DFT results

Task: estimate the HISS result for Ag substituting for Ru (site 2 of 2) in Ru3Pt5 [P4/mmm] (16.7% Ag).
Answer: electronic density of states near the Fermi level (within about 0.4 eV) 0.692 states/eV per atom

Task: estimate the WC result for Hf_{Ca} in Ca2YCu4Ge4 [C2/m] (substituted fraction x = 1/6).
Answer: electronic density of states near the Fermi level (within about 0.4 eV) 0.358 states/eV per atom

Task: estimate the LDA result for a neutral In vacancy in InCuGa2O4 [C2/m] (32-atom cell).
Answer: electronic density of states near the Fermi level (within about 0.4 eV) 0.100 states/eV per atom

Task: estimate the PBEsol result for Co_{Ni} (site 1 of 4) in NiFe [R3m] (dopant: Co, 25%).
Answer: electronic density of states near the Fermi level (within about 0.4 eV) 1.279 states/eV per atom, near-E_F spin polarization -26.27 %, net spin magnetisation per cell 13.34 Bohr magnetons and largest single-site spin moment (m_max) 2.489 Bohr magnetons

Task: estimate the r2SCAN result for Ga_{Sr}^0 in SrAg3Ga2 [P-1] (cell size N_atoms = 24).
Answer: electronic density of states near the Fermi level (within about 0.4 eV) 0.409 states/eV per atom

Q: What does r2SCAN give for Zn_{Cu} (8-fold site) in Sr5Cu3 [Fmmm] (substituted fraction x = 1/12)?
A: The electronic density of states near the Fermi level (within about 0.4 eV) is 0.687 states/eV per atom.

Task: estimate the r2SCAN+rVV10 result for Pt5TlP [P4/mmm].
Answer: electronic density of states near the Fermi level (within about 0.4 eV) 0.237 states/eV per atom

Q: What does PBEsol give for Ag_{Pd} (next to 1 Bi, 7 Pd and 3 Se) in Pd4BiSe [C2/m] (substituted fraction x = 1/16)?
A: The electronic density of states near the Fermi level (within about 0.4 eV) is 0.483 states/eV per atom.

Task: estimate the mBEEF result for ZrGe2 (zirconium digermanide) [P2_1/m].
Answer: electronic density of states near the Fermi level (within about 0.4 eV) 0.279 states/eV per atom

Task: estimate the r2SCAN+rVV10 result for Zn_{Cu} (site 4 of 4) in Co2PtCu4Al3 [P3m1] (substituted fraction x = 1/12).
Answer: electronic density of states near the Fermi level (within about 0.4 eV) 0.473 states/eV per atom, near-E_F spin polarization -23.30 %, net spin magnetisation per cell 10.11 Bohr magnetons and largest single-site spin moment (m_max) 1.831 Bohr magnetons

Task: estimate the rVV10 result for laitakarite (Bi4Se2S).
Answer: electronic density of states near the Fermi level (within about 0.4 eV) 0.180 states/eV per atom

Task: estimate the mBEEF result for SrRh4Si3 [P4/mmm].
Answer: electronic density of states near the Fermi level (within about 0.4 eV) 0.357 states/eV per atom

Q: What does PBEsol give for Va_{V}^0 (site 1 of 5) in V12MnAl3 [Pmmm] (cell size N_atoms = 32)?
A: The electronic density of states near the Fermi level (within about 0.4 eV) is 1.208 states/eV per atom.

Task: estimate the PBEsol result for YAu2Ga2 [I4/mmm].
Answer: electronic density of states near the Fermi level (within about 0.4 eV) 0.446 states/eV per atom

Task: estimate the MS-PBEl result for Pb_{Sn} (site 2 of 2) in CaPd12Sn3 [P4/mmm] (substituted fraction x = 1/6).
Answer: electronic density of states near the Fermi level (within about 0.4 eV) 0.566 states/eV per atom

Task: estimate the HSE06 result for TiNbAlN [P-6m2].
Answer: electronic density of states near the Fermi level (within about 0.4 eV) 0.352 states/eV per atom

Task: estimate the SG4 result for Sr2PtAl [R3m].
Answer: electronic density of states near the Fermi level (within about 0.4 eV) 0.820 states/eV per atom

Q: What does PBEsol give for Sn_{Sb} (4-fold site) in Y2Ni4GeSb3 [P-4m2] (substituted fraction x = 1/12)?
A: The electronic density of states near the Fermi level (within about 0.4 eV) is 0.479 states/eV per atom.

Q: What does PBEsol give for La_{Sr} in SrPt2Zn3 [P6/mmm] (substituted fraction x = 1/6)?
A: The electronic density of states near the Fermi level (within about 0.4 eV) is 0.385 states/eV per atom.

Q: What does HISS give for BaCa3Al8 [Cm]?
A: The electronic density of states near the Fermi level (within about 0.4 eV) is 0.412 states/eV per atom.

Task: estimate the r2SCAN result for a neutral Cu vacancy in MgCuIn4 [I4/mcm] (24-atom cell).
Answer: electronic density of states near the Fermi level (within about 0.4 eV) 0.330 states/eV per atom

Task: estimate the WC result for TaNi6Ga [P4/mmm].
Answer: electronic density of states near the Fermi level (within about 0.4 eV) 0.422 states/eV per atom

Q: What does SG4 give for La_{Ba} (4-fold site) in Ba4Mg3 [I4/mmm] (substituted fraction x = 1/20)?
A: The electronic density of states near the Fermi level (within about 0.4 eV) is 1.089 states/eV per atom.

Task: estimate the PBEsol result for Nb_{Ta}^0 (site 1 of 2) in HfTa2Nb5N8 [P1] (cell size N_atoms = 32).
Answer: electronic density of states near the Fermi level (within about 0.4 eV) 0.258 states/eV per atom

Task: estimate the HSE06 result for V5Pd7 [C2/m].
Answer: electronic density of states near the Fermi level (within about 0.4 eV) 0.686 states/eV per atom

Task: estimate the PBEsol result for a neutral Ti vacancy (site 3 of 3) in NbTi5O12 [C2/m] (36-atom cell).
Answer: electronic density of states near the Fermi level (within about 0.4 eV) 0.348 states/eV per atom

Q: What does PBEsol give for Cd substituting for In in LaIn2Sn [P4/mmm] (1 in 16)?
A: The electronic density of states near the Fermi level (within about 0.4 eV) is 0.504 states/eV per atom.

Task: estimate the PBEsol result for La4Si3 [I-43d].
Answer: electronic density of states near the Fermi level (within about 0.4 eV) 0.648 states/eV per atom

Q: What does LDA give for ordered NbPtS2Te0.5Se1.5 [P1]?
A: The electronic density of states near the Fermi level (within about 0.4 eV) is 0.488 states/eV per atom.

Task: estimate the TM result for TiOBr (titanium oxybromide) [Pmmn].
Answer: electronic density of states near the Fermi level (within about 0.4 eV) 0.525 states/eV per atom

Q: What does PBEsol+SOC give for v_{As}^0 (5-fold site) in NpAs2 (neptunium diarsenide) [P4/nmm] (cell size N_atoms = 24)?
A: The electronic density of states near the Fermi level (within about 0.4 eV) is 1.641 states/eV per atom, the net spin magnetisation per cell is 21.71 Bohr magnetons, the largest single-site spin moment (m_max) is 2.845 Bohr magnetons and the largest absolute orbital contribution to an atom's magnetic moment is 3.215 Bohr magnetons.

Q: What does r2SCAN+D3(BJ) give for ordered WVS3.5Se0.5 [P3m1]?
A: The electronic density of states near the Fermi level (within about 0.4 eV) is 0.145 states/eV per atom, the near-E_F spin polarization is -48.10 % and the largest single-site spin moment (m_max) is 0.940 Bohr magnetons.